Simulation summary

* melt-quenched amorphous InGaZnO<sub>4</sub> (quench rate 270 K/ps), O atom (bonded to 1 In, 1 Ga and 1 Zn; 4.00 Å from the defect) at an O vacancy (charge +2; the missing O was bonded to 1 In and 2 Zn; nearest metals Zn at 1.9 Å, Zn at 2.3 Å, In at 2.4 Å, Zn at 3.3 Å and In at 3.3 Å): r²SCAN (remark: such values missed their lab check; a learned potential made the glass) C_Q (e²qQ/h) of ¹⁷O 6.36 MHz, asymmetry parameter η of the electric field gradient tensor 0.27